## InGa<sub>3</sub>AlN<sub>5</sub> [Imm2], neutral missing In atom, 50-atom cell
HSE06 results
remark: doubtful
calculated maximum bandgap in the neighbourhood of the Fermi energy: 0.949 eV

## TaMo<sub>8</sub> [I4/mmm]
GGA-PBEsol results
calculated band gap: 0.0 eV

## Ta<sub>3</sub>V<sub>4</sub>Sn [P4/mmm], neutral missing Ta atom (site 3 of 3), 32-atom cell
MS-B86bl results
N(E) within ~0.4 eV of E<sub>F</sub>: 1.174 states/eV per atom

## ZnTa<sub>2</sub>O<sub>6</sub> [P4<sub>2</sub>/mnm], Ni dopant on a Zn site, 1 in 4
HSE06 results
substitutional energy: -0.1 eV